Crystal	Space group	Method	Remark	Enthalpy of formation [eV atom⁻¹]	expt.
CuH3NBr	P21, No. 4	OFR2	doubtful: it includes the strain energy of another functional's geometry	-0.4	CuH3NBr (phase not stated): formation enthalpy -52.3 kcal/mol (single crystal)
cubic double perovskite Ba2BiTaO6	-	DFT-PBEsol	-	-2.6	-